Relaxed structures from a DFT study of interstitial Cl in MgZnO2 (Pmc21)

They can include metastable forms and reference structures, such as a clean host or a free molecule. Learned potentials proposed many of the starting structures, and made any amorphous part.

A periodic cell (ClMg40O80Zn40, atomic moments summing to 0.9 μB), relaxed in r2SCAN:
161
Lattice="13.0582 0 0 6.5291 5.614 -10.3053 6.5291 11.228 5.1527" pbc="T T T"
Mg 19.481 10.113 -7.943
Mg 16.458 10.337 -7.842
Mg 6.534 4.661 -7.724
Mg 9.791 4.691 -7.702
Mg 13.046 4.7 -7.69
Mg 16.317 4.68 -7.713
Zn 17.938 7.431 -7.704
Zn 8.157 7.483 -7.709
Zn 11.429 7.504 -7.695
Zn 14.696 7.531 -7.709
Mg 9.779 10.279 -7.697
Mg 13.087 10.277 -7.704
O 14.769 9.422 -7.166
O 21.159 9.389 -7.177
O 6.537 6.519 -7.109
O 16.297 6.531 -7.102
O 9.793 6.557 -7.092
O 13.06 6.569 -7.083
O 17.952 9.267 -7.071
O 11.429 9.389 -7.123
O 13.063 12.152 -7.109
O 16.272 12.197 -7.072
O 22.908 12.167 -7.104
Cl 19.714 12.273 -6.773
Zn 4.897 3.778 -5.157
Zn 8.105 9.39 -5.18
Zn 14.729 9.385 -5.185
Zn 8.164 3.781 -5.129
Zn 11.426 3.802 -5.051
Zn 14.661 3.82 -5.07
Mg 6.524 6.599 -5.138
Mg 9.792 6.603 -5.115
Mg 13.047 6.606 -5.105
Mg 16.311 6.601 -5.134
Zn 11.417 9.382 -5.131
Zn 17.966 9.368 -5.117
Mg 13.068 12.199 -5.147
Mg 16.33 12.193 -5.114
Mg 22.846 12.218 -5.13
Zn 17.946 14.927 -5.147
Zn 14.686 14.981 -5.145
Zn 21.213 14.987 -5.103
Zn 24.484 14.989 -5.147
O 6.52 4.724 -4.552
O 8.155 7.509 -4.552
O 9.755 10.339 -4.583
O 13.078 10.327 -4.58
O 11.437 13.105 -4.563
O 9.774 4.733 -4.509
O 16.334 4.726 -4.545
O 11.416 7.513 -4.521
O 14.687 7.512 -4.537
O 17.946 7.474 -4.527
O 16.337 10.329 -4.508
O 14.69 13.105 -4.542
O 13.056 15.932 -4.544
O 16.33 15.908 -4.53
O 19.559 15.898 -4.514
O 22.857 15.946 -4.538
O 13.048 4.749 -4.443
O 19.579 10.252 -4.378
Mg 19.604 12.199 -4.357
O 17.897 13.119 -4.405
O 21.3 13.158 -4.394
Zn 4.897 1.888 -2.552
Zn 8.128 1.868 -2.559
Zn 11.438 1.886 -2.596
Zn 14.684 1.851 -2.614
Mg 6.501 4.687 -2.586
Mg 16.336 4.673 -2.587
Zn 8.183 7.478 -2.557
Zn 17.931 7.472 -2.552
Mg 9.767 10.302 -2.615
Mg 13.08 10.304 -2.618
Zn 11.446 13.109 -2.577
Zn 14.691 13.117 -2.558
Mg 9.75 4.663 -2.531
Zn 11.417 7.524 -2.514
Zn 14.65 7.484 -2.543
Mg 16.311 10.267 -2.549
Mg 13.063 4.679 -2.438
Mg 19.58 10.156 -2.423
Zn 17.838 13.181 -2.424
Zn 21.33 13.19 -2.417
O 11.424 9.453 -2.067
O 19.589 12.147 -2.109
O 8.096 3.745 -2.019
O 11.396 3.749 -2.018
O 14.734 3.724 -2.037
O 4.89 3.768 -1.968
O 6.526 6.55 -1.955
O 16.293 6.529 -1.96
O 14.673 9.377 -1.974
O 13.065 12.163 -1.966
O 11.42 14.99 -1.992
O 14.697 14.994 -1.971
O 9.801 6.533 -1.945
O 13.029 6.568 -1.894
O 17.906 9.341 -1.918
O 8.206 9.352 -1.932
O 9.836 12.147 -1.927
O 16.284 12.127 -1.907
O 17.95 15.044 -1.9
O 21.206 15.053 -1.915
Zn 14.836 3.634 -0.061
Zn 11.411 9.633 -0.108
Mg 19.582 12.193 -0.07
Mg 3.279 0.927 0.015
Mg 6.497 0.922 0.025
Mg 9.777 0.982 0.019
Mg 13.052 0.965 0
Zn 4.891 3.741 0.023
Zn 8.025 3.677 -0.031
Zn 11.343 3.736 -0.029
Mg 9.863 6.513 0.039
Mg 6.539 6.568 0.016
Mg 16.291 6.552 -0.003
Zn 8.214 9.335 0.047
Zn 14.646 9.37 -0.008
Mg 9.795 12.248 0.032
Mg 13.068 12.246 0.002
Mg 12.908 6.545 0.1
Zn 17.918 9.346 0.058
Mg 16.299 12.181 0.054
O 13.17 4.507 0.348
O 11.34 7.818 0.423
O 9.629 4.579 0.475
O 21.187 13.12 0.541
O 1.652 1.803 0.606
O 8.115 1.814 0.608
O 4.886 1.858 0.614
O 11.421 1.859 0.608
O 3.267 4.697 0.635
O 6.482 4.706 0.633
O 8.19 7.451 0.612
O 14.638 7.464 0.601
O 17.935 7.458 0.602
O 16.29 10.303 0.65
O 19.587 10.321 0.552
O 9.758 10.408 0.642
O 13.077 10.393 0.622
O 11.433 13.131 0.61
O 14.692 13.124 0.607
O 17.961 13.091 0.553
O 11.597 5.742 1.474
Zn 11.197 7.565 2.367
Zn 14.996 7.688 2.487
Mg 19.587 10.297 2.543
Zn 4.948 7.497 2.584
Zn 8.132 7.502 2.593
Mg 9.782 10.306 2.597
Mg 13.041 10.276 2.584
Mg 16.344 10.347 2.615
O 11.4 9.35 3.161
O 8.147 9.394 3.163
O 17.961 9.389 3.156
O 14.716 9.453 3.204
O 13.033 12.135 3.208
O 9.79 12.166 3.195
O 16.325 12.2 3.193
O 19.584 12.155 3.173

A periodic cell (ClMg16O32Zn16, charge -1), relaxed in r2SCAN with forces of up to 0.27 eV/Å left:
65
Lattice="-6.5291 5.614 5.1527 -6.5291 5.614 -5.1527 -6.5291 -5.614 5.1527" pbc="T T T"
Mg -6.386 4.703 -2.517
O -8.124 3.762 -1.991
O -9.818 6.525 -2.009
O -4.884 3.636 -1.853
Zn -11.469 3.962 -0.123
Mg -6.588 0.901 -0.042
Mg -3.277 0.878 -0.005
Zn -8.212 3.712 0.004
Mg -9.805 6.643 -0.041
Mg -9.953 0.87 0.105
Mg -12.881 1.046 0.081
Zn -4.947 3.638 0.099
Zn -11.217 9.423 0.075
O -8.228 1.808 0.518
O -11.38 2.208 0.525
O -13.137 4.771 0.538
O -9.8 4.792 0.502
O -4.937 1.75 0.605
O -11.451 7.511 0.6
O -6.566 4.606 0.704
O -11.578 -0.139 1.27
Mg -9.944 -0.939 2.414
Mg -9.912 4.653 2.437
Mg -3.262 -0.975 2.547
Zn -14.691 1.807 2.53
Zn -11.463 1.759 2.486
Zn -8.216 1.752 2.474
Mg -13.082 4.628 2.49
Mg -6.611 -0.948 2.571
Zn -4.936 1.851 2.581
Zn -11.453 7.438 2.602
Zn -14.77 7.475 2.616
Mg -16.33 4.618 2.687
Mg -6.624 4.596 2.693
O -8.356 3.645 2.977
O -4.941 -1.832 3.074
O -14.66 3.682 3.085
O -11.478 3.703 3.137
O -13.109 6.488 3.136
O -8.259 -1.85 3.155
O -9.807 0.887 3.238
O -6.576 0.929 3.191
O -4.932 3.721 3.236
O -16.387 6.504 3.244
O -9.818 6.471 3.175
O -13.124 0.929 3.302
Zn -8.931 3.289 4.822
Zn -8.21 -1.9 5.133
Zn -14.493 3.582 5.054
Zn -11.577 3.643 5.116
Mg -9.921 0.723 5.181
Mg -13.1 0.847 5.242
Mg -6.615 1.044 5.16
Cl -7.09 4.347 5.474
O -15.979 4.58 5.61
O -8.137 -3.812 5.702
O -9.99 4.628 5.739
O -8.361 1.692 5.772
O -14.685 1.789 5.804
O -11.468 1.778 5.765
O -13.056 4.685 5.77
O -9.846 -1.07 5.873
Zn -14.708 1.863 7.794
Zn -11.447 1.865 7.764
O -13.062 0.896 8.391

A periodic cell (ClMg16O32Zn16, charge -1), relaxed in r2SCAN with forces of up to 0.15 eV/Å left:
65
Lattice="-6.5291 5.614 5.1527 -6.5291 5.614 -5.1527 -6.5291 -5.614 5.1527" pbc="T T T"
Zn -8.18 6.599 -2.932
Mg -6.45 4.401 -2.593
O -9.884 6.272 -2.051
O -8.176 3.685 -2.009
O -4.79 3.717 -1.913
Mg -9.682 0.878 -0.154
Mg -6.67 0.873 -0.159
Mg -3.367 0.848 -0.095
Mg -9.762 6.52 -0.095
Zn -11.398 9.34 -0.057
Zn -8.183 3.721 -0.019
Zn -11.474 3.681 0.058
Zn -4.89 3.678 0.06
Mg -13.051 6.562 0.071
O -11.358 7.461 0.47
O -11.391 1.78 0.566
O -4.963 1.776 0.564
O -8.173 1.894 0.637
O -9.818 4.668 0.574
O -6.545 4.665 0.573
O -13.062 10.221 0.59
O -13.106 4.674 0.656
Zn -11.208 7.558 2.443
Zn -11.461 1.818 2.546
Zn -4.898 1.813 2.544
Mg -9.813 4.596 2.531
Mg -6.538 4.594 2.53
Mg -3.373 -1.213 2.557
Zn -8.175 1.848 2.592
Mg -16.317 4.854 2.646
Zn -14.708 7.342 2.637
Mg -9.79 -0.899 2.661
Mg -6.561 -0.902 2.664
Mg -13.097 4.851 2.651
Cl -14.71 3.076 2.928
O -16.591 6.757 3.02
O -12.822 6.758 3.01
O -13.003 0.66 3.1
O -11.493 3.75 3.116
O -4.857 3.747 3.113
O -9.759 6.451 3.115
O -8.177 -1.878 3.196
O -5.031 -1.9 3.238
O -8.176 3.735 3.16
O -9.808 0.957 3.252
O -6.544 0.953 3.255
O -14.704 5.416 3.907
Mg -6.455 -4.766 5.058
Mg -13.118 0.904 5.056
Zn -11.476 3.72 5.098
Zn -8.171 3.679 5.136
Zn -8.178 -1.972 5.207
Mg -9.829 0.944 5.22
Zn -14.698 3.889 5.303
O -8.176 -3.959 5.534
O -11.52 1.841 5.626
O -14.703 1.889 5.713
O -9.812 4.606 5.74
O -9.783 -0.945 5.803
O -8.177 1.824 5.774
O -16.428 4.69 5.878
O -12.971 4.69 5.883
Zn -11.676 1.939 7.596
Zn -14.702 1.856 7.711
O -13.122 0.833 8.269

A periodic cell (ClMg16O32Zn16, charge +1), relaxed in r2SCAN with forces of up to 0.13 eV/Å left:
65
Lattice="-6.5291 5.614 5.1527 -6.5291 5.614 -5.1527 -6.5291 -5.614 5.1527" pbc="T T T"
O -9.42 6.34 -2.721
Mg -6.561 4.696 -2.52
O -8.162 3.718 -1.964
O -4.9 3.818 -1.975
Cl -10.261 6.804 -1.328
Mg -6.571 0.94 -0.006
Mg -12.993 0.955 0.002
Mg -9.785 0.969 -0.005
Zn -11.36 3.792 0.025
Zn -8.211 3.776 0.033
Zn -4.897 3.837 -0.004
Mg -13.046 6.589 0.009
Zn -11.436 9.395 0.021
Mg -3.253 0.988 0.062
O -4.941 1.907 0.531
O -11.398 1.889 0.587
O -8.165 1.875 0.586
O -13.016 4.729 0.6
O -6.553 4.73 0.584
O -11.43 7.512 0.679
O -13.054 10.339 0.664
O -9.777 4.619 0.867
Mg -9.719 6.547 0.981
Mg -3.22 -1.21 2.324
Zn -14.41 2.021 2.383
Zn -5.372 2.172 2.386
Mg -6.584 4.775 2.542
Mg -9.803 -0.909 2.559
Mg -6.509 -0.904 2.595
Zn -11.411 1.871 2.56
Zn -8.262 1.872 2.555
Mg -16.341 4.674 2.605
Mg -13.061 4.683 2.56
Zn -14.682 7.458 2.601
Zn -11.523 7.569 2.729
Mg -9.808 4.559 2.876
O -9.79 6.574 3.088
O -4.861 -1.822 3.162
O -8.163 -1.737 3.188
O -9.829 0.932 3.217
O -13.035 0.951 3.207
O -6.629 0.962 3.185
O -11.513 3.717 3.194
O -8.086 3.727 3.179
O -14.694 3.76 3.163
O -4.977 3.874 3.172
O -16.31 6.539 3.191
O -13.065 6.519 3.2
Zn -8.05 3.706 5.136
Zn -8.147 -1.754 5.155
Mg -13.064 0.999 5.174
Mg -9.79 0.975 5.183
Zn -14.708 3.729 5.169
Zn -11.532 3.703 5.155
O -9.79 4.629 5.499
O -8.093 -3.68 5.578
O -16.328 4.709 5.742
O -9.797 -0.896 5.794
O -11.417 1.862 5.786
O -8.146 1.86 5.774
O -13.08 4.713 5.783
O -14.61 1.92 5.916
Zn -11.399 1.884 7.762
Zn -14.569 2.011 7.929
O -13.015 0.96 8.37

A periodic cell (ClMg16O32Zn16, charge +1), relaxed in r2SCAN with forces of up to 0.11 eV/Å left:
65
Lattice="-6.5291 5.614 5.1527 -6.5291 5.614 -5.1527 -6.5291 -5.614 5.1527" pbc="T T T"
Mg -6.567 4.655 -2.568
O -8.253 3.696 -2.157
O -4.936 3.745 -1.96
O -9.785 6.534 -1.943
Zn -8.828 3.217 -0.414
Mg -9.9 0.789 0.041
Mg -6.551 0.974 0.025
Mg -3.255 1.002 -0.039
Zn -11.564 3.719 -0.015
Zn -4.702 3.688 -0.026
Mg -9.757 6.595 0.021
Mg -13.092 0.983 0.075
Zn -11.43 9.286 0.076
O -8.273 1.722 0.599
O -11.429 1.864 0.594
O -4.904 1.875 0.597
O -9.869 4.643 0.583
O -13.068 4.723 0.635
O -11.422 7.418 0.612
O -13.048 10.315 0.599
Cl -7.602 4.821 0.67
O -5.884 5.053 0.855
Mg -3.321 -0.893 2.493
Zn -14.678 7.369 2.487
Mg -9.802 -0.971 2.628
Mg -6.538 -0.953 2.563
Zn -14.71 1.895 2.606
Zn -11.412 1.875 2.576
Zn -8.177 1.873 2.599
Zn -4.885 1.866 2.595
Mg -9.761 4.64 2.612
Mg -16.313 4.655 2.587
Mg -13.046 4.676 2.599
Zn -11.432 7.466 2.583
Mg -6.454 4.682 2.885
O -6.527 0.92 3.144
O -11.416 3.756 3.149
O -9.773 6.537 3.143
O -8.155 -1.846 3.198
O -4.891 -1.844 3.175
O -13.057 0.927 3.186
O -9.812 0.909 3.185
O -4.832 3.715 3.249
O -14.674 3.777 3.181
O -16.328 6.531 3.226
O -13.059 6.543 3.213
O -8.138 3.724 3.251
Mg -6.512 0.945 5.111
Mg -9.785 0.978 5.145
Mg -12.958 1.253 5.11
Zn -11.397 3.85 5.125
Zn -8.13 -1.855 5.173
Zn -8.181 3.732 5.228
Zn -14.694 3.824 5.159
O -8.133 1.834 5.702
O -9.778 4.774 5.709
O -8.185 -3.72 5.778
O -9.722 -0.882 5.778
O -14.665 1.971 5.75
O -11.32 2.01 5.766
O -16.356 4.611 5.834
O -13.042 4.724 5.756
Zn -14.666 1.9 7.736
Zn -11.423 1.874 7.737
O -13.051 0.976 8.419

A periodic cell (ClMg16O32Zn16, atomic moments summing to 0.9 μB), relaxed in r2SCAN:
65
Lattice="-6.5291 5.614 5.1527 -6.5291 5.614 -5.1527 -6.5291 -5.614 5.1527" pbc="T T T"
Mg -9.861 4.662 -2.502
Mg -6.49 4.683 -2.532
O -9.714 6.707 -2.374
O -8.151 3.74 -2.023
O -4.877 3.753 -1.986
O -10.609 5.102 -0.638
Mg -9.792 6.82 -0.297
Zn -11.684 3.583 -0.221
Zn -7.869 3.578 -0.112
Mg -6.477 0.923 -0.029
Mg -9.755 0.967 0.03
Zn -4.809 3.75 -0.02
Mg -12.907 6.49 0.043
Zn -11.414 9.415 0.028
Mg -3.219 1.055 0.377
O -8.096 1.811 0.618
O -11.404 1.861 0.584
O -4.953 1.909 0.609
O -6.429 4.666 0.604
O -11.358 7.56 0.626
O -13.09 4.635 0.655
O -13.009 10.346 0.682
Cl -9.369 4.749 1.205
Mg -6.597 -0.955 2.54
Zn -14.492 1.97 2.532
Mg -9.797 -0.957 2.561
Zn -11.371 1.904 2.606
Zn -8.124 1.87 2.626
Zn -4.983 1.935 2.564
Mg -16.289 4.644 2.594
Mg -12.985 4.645 2.614
Mg -6.564 4.608 2.583
Zn -14.653 7.417 2.593
Zn -11.315 7.459 2.619
O -5.024 -2.027 2.852
O -8.189 -1.882 3.14
O -13.001 0.922 3.218
O -9.756 0.906 3.166
O -6.498 0.884 3.218
O -14.648 3.793 3.198
O -4.886 3.786 3.197
O -16.284 6.509 3.221
O -12.992 6.531 3.169
O -11.441 3.707 3.355
O -8.053 3.654 3.419
Mg -9.754 4.661 3.538
O -9.774 6.622 3.502
Mg -6.496 -4.693 5.119
Zn -8.163 -1.863 5.117
Mg -9.719 0.911 5.135
Mg -13.051 0.926 5.179
Zn -14.683 3.768 5.168
Zn -11.51 3.629 5.383
Zn -8.015 3.635 5.391
O -8.02 -3.703 5.731
O -11.374 1.731 5.724
O -14.685 1.883 5.716
O -9.763 4.65 5.685
O -9.752 -0.935 5.784
O -8.073 1.746 5.786
O -16.303 4.721 5.76
O -13.079 4.717 5.754
Zn -11.416 1.689 7.691
Zn -14.749 1.817 7.745
O -13.088 0.858 8.31

A periodic cell (ClMg16O32Zn16, charge +1), relaxed in HSE06 with forces of up to 0.22 eV/Å left:
65
Lattice="-6.5291 5.614 5.1527 -6.5291 5.614 -5.1527 -6.5291 -5.614 5.1527" pbc="T T T"
Mg -6.529 4.689 -2.545
O -8.188 3.827 -1.957
O -4.872 3.821 -1.969
O -9.799 6.531 -1.898
Mg -9.723 0.932 0.007
Mg -3.346 0.94 0.007
Zn -11.169 3.583 -0.025
Zn -8.138 3.767 0.032
Zn -4.937 3.759 0.023
Mg -9.769 6.575 0.041
Zn -11.389 9.498 0.025
Mg -13.057 0.981 0.056
O -13.028 3.972 0.549
O -11.384 7.577 0.542
O -11.358 1.764 0.63
O -6.535 4.714 0.631
O -13.05 10.338 0.649
O -8.208 1.928 0.707
O -4.862 1.925 0.709
O -9.78 4.717 0.658
Mg -6.533 0.958 0.763
O -13.454 5.324 0.881
Mg -13.078 4.373 2.546
Zn -14.93 7.671 2.47
Zn -11.173 7.671 2.463
Mg -9.764 -0.893 2.605
Mg -3.29 -0.897 2.584
Zn -14.705 1.814 2.609
Zn -11.402 1.833 2.608
Mg -16.288 4.673 2.6
Mg -9.814 4.685 2.619
Mg -6.521 4.708 2.599
Zn -8.283 1.985 2.673
Zn -4.77 1.981 2.671
Mg -6.526 -1.043 2.753
O -6.526 0.964 3.034
O -8.208 -1.889 3.208
O -4.84 -1.893 3.196
O -13.049 0.936 3.206
O -14.726 3.684 3.233
O -11.405 3.717 3.212
O -8.157 3.838 3.203
O -4.89 3.832 3.212
O -16.317 6.546 3.187
O -9.785 6.559 3.189
O -9.785 0.928 3.261
Cl -13.044 6.62 3.45
Mg -6.541 1.288 5.008
Zn -8.402 -2.05 5.139
Mg -9.778 0.944 5.21
Mg -13.047 0.959 5.17
Zn -14.66 3.729 5.217
Zn -11.457 3.726 5.207
Zn -8.194 3.914 5.171
O -8.209 2.027 5.703
O -8.235 -3.875 5.791
O -9.836 -0.931 5.794
O -14.672 1.846 5.782
O -11.42 1.844 5.774
O -16.263 4.713 5.8
O -9.862 4.723 5.783
O -13.058 4.629 5.932
Zn -11.447 1.846 7.739
Zn -14.652 1.852 7.747
O -13.05 0.943 8.392

A periodic cell (ClMg16O32Zn16, net moment 1 μB), relaxed in HSE06 with forces of up to 0.16 eV/Å left:
65
Lattice="-6.5291 5.614 5.1527 -6.5291 5.614 -5.1527 -6.5291 -5.614 5.1527" pbc="T T T"
Mg -6.526 4.662 -2.578
O -8.165 3.761 -1.99
O -4.886 3.785 -2.016
O -9.778 6.496 -1.917
Mg -9.729 0.914 0.018
Mg -13.021 1.003 0.03
Mg -3.304 1.017 0.031
Zn -11.226 3.619 -0.02
Zn -8.15 3.711 0.018
Zn -5.003 3.671 -0.019
Mg -9.778 6.539 0.023
Zn -11.397 9.419 0.006
O -12.939 4.493 0.31
O -11.459 7.461 0.538
O -11.356 1.803 0.646
O -9.761 4.693 0.643
O -6.557 4.688 0.604
O -13.012 10.371 0.618
O -8.206 1.89 0.749
Mg -6.53 0.916 0.837
O -4.865 1.89 0.78
O -14.4 5.643 1.452
Mg -13.121 4.442 2.389
Zn -14.862 7.593 2.385
Zn -11.148 7.643 2.439
Mg -16.144 4.689 2.491
Mg -9.768 -0.909 2.627
Mg -3.259 -0.935 2.55
Zn -14.681 1.793 2.622
Zn -11.392 1.841 2.634
Mg -9.813 4.692 2.601
Mg -6.458 4.696 2.568
Zn -8.245 1.99 2.747
Zn -4.792 1.965 2.749
Mg -6.498 -1.063 2.841
O -6.536 0.936 3.101
O -8.133 3.881 3.143
O -8.204 -1.911 3.199
O -4.795 -1.926 3.178
O -13.028 0.896 3.199
O -11.449 3.75 3.156
O -4.803 3.849 3.197
O -16.302 6.554 3.194
O -9.753 6.563 3.203
O -9.776 0.924 3.268
O -14.662 3.619 3.27
Cl -12.936 6.622 3.552
Zn -8.164 3.998 5.106
Zn -8.268 -1.905 5.163
Mg -13.034 0.939 5.161
Mg -9.729 0.9 5.237
Mg -6.65 0.933 5.201
Zn -14.641 3.719 5.235
Zn -11.453 3.747 5.173
O -8.218 2.162 5.579
O -9.95 -1.025 5.673
O -11.397 1.844 5.74
O -9.851 4.773 5.745
O -8.156 -3.769 5.786
O -14.679 1.814 5.777
O -16.28 4.676 5.812
O -13.042 4.589 5.993
Zn -14.628 1.844 7.74
Zn -11.408 1.837 7.708
O -13.015 0.937 8.367

A periodic cell (ClMg16O32Zn16, charge -1), relaxed in HSE06:
65
Lattice="-6.5291 5.614 5.1527 -6.5291 5.614 -5.1527 -6.5291 -5.614 5.1527" pbc="T T T"
Mg -6.531 4.643 -2.585
O -8.147 3.679 -2.033
O -4.898 3.767 -2.019
O -9.757 6.476 -1.923
Zn -11.206 3.6 -0.051
Mg -13.019 1.026 0.018
Mg -3.307 1.039 0.02
Zn -5.003 3.646 -0.019
Zn -8.14 3.659 0.01
Mg -9.777 6.527 0.016
Zn -11.398 9.418 -0.002
Mg -9.737 0.915 0.096
O -12.885 4.49 0.195
O -11.464 7.449 0.534
O -9.735 4.681 0.618
O -6.556 4.682 0.578
O -13.006 10.392 0.614
O -11.371 1.805 0.677
O -8.202 1.881 0.817
O -4.863 1.884 0.808
Mg -6.534 0.895 0.933
O -14.522 5.769 1.536
Mg -13.177 4.517 2.282
Zn -14.863 7.488 2.369
Zn -11.178 7.624 2.435
Mg -3.224 -0.957 2.524
Mg -6.447 4.707 2.545
Mg -16.11 4.773 2.497
Mg -9.775 -0.927 2.643
Zn -14.677 1.812 2.615
Mg -9.834 4.695 2.578
Zn -11.412 1.858 2.655
Zn -4.775 1.969 2.772
Zn -8.238 2.006 2.88
Mg -6.473 -1.079 2.951
O -4.747 -1.933 3.135
O -6.511 0.931 3.096
O -11.49 3.773 3.131
O -8.134 3.94 3.095
O -8.214 -1.912 3.216
O -13.047 0.876 3.2
O -4.795 3.858 3.194
O -9.755 6.567 3.188
O -9.809 0.903 3.255
O -14.652 3.631 3.263
O -16.391 6.576 3.312
Cl -12.861 6.558 3.641
Zn -8.153 4.034 5.07
Zn -8.239 -1.842 5.197
Mg -13.03 0.936 5.156
Mg -9.688 0.881 5.244
Mg -6.691 0.891 5.235
Zn -14.623 3.729 5.229
Zn -11.468 3.76 5.162
O -8.204 2.179 5.336
O -9.966 -1.039 5.67
O -11.383 1.838 5.721
O -9.846 4.789 5.722
O -8.155 -3.749 5.78
O -14.679 1.811 5.765
O -16.28 4.652 5.832
O -13.042 4.56 6.053
Zn -11.405 1.839 7.697
Zn -14.638 1.861 7.732
O -13.03 0.946 8.353

A periodic cell (ClMg16O32Zn16, charge +1), relaxed in DD-RSH-CAM:
65
Lattice="-6.5291 5.614 5.1527 -6.5291 5.614 -5.1527 -6.5291 -5.614 5.1527" pbc="T T T"
Mg -6.527 4.694 -2.546
O -8.192 3.834 -1.959
O -4.867 3.828 -1.969
O -9.799 6.536 -1.9
Mg -9.726 0.923 0.012
Mg -3.34 0.937 0.012
Zn -11.183 3.58 -0.026
Zn -8.137 3.766 0.036
Zn -4.929 3.76 0.031
Mg -9.77 6.564 0.034
Zn -11.392 9.491 0.023
Mg -13.056 0.97 0.052
O -11.384 7.569 0.537
O -11.358 1.757 0.626
O -13.02 3.973 0.573
O -6.533 4.714 0.633
O -8.21 1.92 0.711
O -4.859 1.919 0.714
O -9.782 4.711 0.655
O -13.051 10.335 0.651
Mg -6.532 0.963 0.752
O -13.426 5.312 0.883
Mg -13.077 4.374 2.55
Zn -14.94 7.679 2.465
Zn -11.166 7.678 2.46
Mg -9.761 -0.887 2.607
Mg -3.293 -0.888 2.588
Zn -14.707 1.817 2.607
Zn -11.405 1.833 2.608
Mg -16.289 4.685 2.597
Mg -9.817 4.694 2.613
Mg -6.522 4.706 2.597
Mg -6.526 -1.037 2.732
Zn -8.275 1.984 2.676
Zn -4.782 1.98 2.676
O -6.529 0.962 3.043
O -8.201 -1.883 3.208
O -4.845 -1.886 3.194
O -13.053 0.935 3.208
O -14.726 3.692 3.228
O -11.405 3.721 3.212
O -8.164 3.846 3.201
O -4.886 3.839 3.209
O -16.322 6.554 3.191
O -9.784 6.562 3.193
O -9.786 0.931 3.256
Cl -13.047 6.624 3.441
Mg -6.545 1.268 5.023
Zn -8.374 -2.038 5.144
Mg -9.789 0.939 5.197
Mg -13.05 0.955 5.17
Zn -14.664 3.727 5.219
Zn -11.454 3.728 5.211
Zn -8.195 3.906 5.17
O -8.216 2.017 5.694
O -8.23 -3.873 5.784
O -9.825 -0.93 5.793
O -14.678 1.84 5.782
O -11.422 1.84 5.774
O -16.266 4.709 5.805
O -9.859 4.722 5.79
O -13.06 4.64 5.925
Zn -11.452 1.847 7.743
Zn -14.651 1.852 7.751
O -13.052 0.935 8.392

A periodic cell (ClMg16O32Zn16, net moment 1 μB), relaxed in DD-RSH-CAM with forces of up to 0.13 eV/Å left:
65
Lattice="-6.5291 5.614 5.1527 -6.5291 5.614 -5.1527 -6.5291 -5.614 5.1527" pbc="T T T"
Mg -6.517 4.673 -2.577
O -8.169 3.799 -1.985
O -4.876 3.798 -2.016
O -9.781 6.503 -1.911
Mg -9.729 0.917 0.013
Mg -13.021 0.987 0.032
Mg -3.301 0.999 0.034
Zn -11.259 3.632 -0.026
Zn -8.151 3.722 0.032
Zn -4.976 3.682 -0.011
Mg -9.777 6.532 0.022
Zn -11.396 9.419 0.003
O -12.957 4.498 0.325
O -11.451 7.459 0.541
O -11.358 1.799 0.631
O -9.77 4.691 0.641
O -6.544 4.686 0.609
O -13.018 10.362 0.622
O -8.204 1.888 0.748
Mg -6.528 0.921 0.823
O -4.86 1.884 0.773
O -14.385 5.618 1.522
Mg -13.118 4.424 2.401
Zn -14.892 7.651 2.391
Zn -11.14 7.652 2.444
Mg -16.14 4.688 2.495
Mg -9.761 -0.9 2.62
Mg -3.269 -0.916 2.557
Zn -14.682 1.789 2.622
Zn -11.393 1.841 2.623
Mg -9.811 4.696 2.594
Mg -6.465 4.698 2.569
Zn -8.239 1.98 2.744
Zn -4.797 1.963 2.743
Mg -6.499 -1.055 2.817
O -6.534 0.935 3.095
O -8.137 3.878 3.141
O -8.198 -1.908 3.182
O -4.799 -1.918 3.164
O -13.027 0.897 3.201
O -11.441 3.751 3.156
O -4.809 3.851 3.192
O -16.296 6.56 3.183
O -9.755 6.559 3.207
O -9.78 0.925 3.262
O -14.662 3.611 3.274
Cl -12.955 6.649 3.536
Zn -8.248 -1.92 5.147
Zn -8.163 3.966 5.104
Mg -13.037 0.931 5.159
Mg -9.747 0.903 5.222
Mg -6.645 0.919 5.218
Zn -14.644 3.714 5.239
Zn -11.448 3.747 5.181
O -8.222 2.127 5.584
O -9.917 -1.015 5.675
O -11.407 1.838 5.742
O -8.156 -3.783 5.78
O -14.68 1.805 5.777
O -16.28 4.683 5.809
O -9.841 4.763 5.755
O -13.042 4.601 5.983
Zn -14.629 1.837 7.744
Zn -11.414 1.838 7.715
O -13.017 0.93 8.373

A periodic cell (ClMg16O32Zn16, charge -1), relaxed in DD-RSH-CAM with forces of up to 0.10 eV/Å left:
65
Lattice="-6.5291 5.614 5.1527 -6.5291 5.614 -5.1527 -6.5291 -5.614 5.1527" pbc="T T T"
Mg -6.528 4.647 -2.583
O -8.15 3.688 -2.036
O -4.889 3.778 -2.021
O -9.756 6.478 -1.916
Mg -13.022 1.012 0.023
Mg -3.303 1.022 0.029
Zn -11.224 3.613 -0.049
Zn -8.137 3.664 0.02
Zn -4.987 3.656 -0.01
Mg -9.771 6.521 0.014
Zn -11.397 9.423 -0.006
Mg -9.738 0.921 0.091
O -12.892 4.49 0.202
O -11.453 7.45 0.536
O -9.737 4.681 0.619
O -6.549 4.68 0.589
O -13.013 10.385 0.619
O -11.376 1.804 0.663
O -8.2 1.878 0.821
O -4.859 1.878 0.806
Mg -6.534 0.9 0.93
O -14.515 5.766 1.545
Mg -13.188 4.525 2.288
Zn -14.867 7.48 2.366
Zn -11.162 7.636 2.437
Mg -3.23 -0.953 2.536
Mg -16.103 4.783 2.49
Mg -9.769 -0.917 2.635
Zn -14.677 1.808 2.616
Zn -11.415 1.854 2.644
Mg -9.829 4.701 2.573
Mg -6.458 4.71 2.552
Zn -4.776 1.965 2.765
Mg -6.477 -1.068 2.931
Zn -8.237 1.999 2.884
O -4.759 -1.925 3.136
O -6.511 0.931 3.086
O -11.485 3.772 3.123
O -8.142 3.937 3.102
O -8.211 -1.904 3.207
O -13.046 0.874 3.206
O -4.807 3.856 3.191
O -9.752 6.567 3.194
O -9.813 0.903 3.253
O -14.654 3.629 3.253
O -16.389 6.58 3.307
Cl -12.863 6.577 3.632
Zn -8.155 4.006 5.075
Zn -8.232 -1.841 5.189
Mg -13.028 0.927 5.158
Mg -9.694 0.873 5.232
Mg -6.692 0.877 5.239
Zn -14.63 3.727 5.226
Zn -11.463 3.76 5.166
O -8.206 2.154 5.328
O -9.953 -1.036 5.669
O -11.387 1.833 5.729
O -9.838 4.781 5.737
O -8.155 -3.752 5.777
O -14.676 1.808 5.767
O -16.281 4.662 5.829
O -13.043 4.573 6.04
Zn -11.411 1.844 7.709
Zn -14.637 1.861 7.738
O -13.032 0.945 8.36
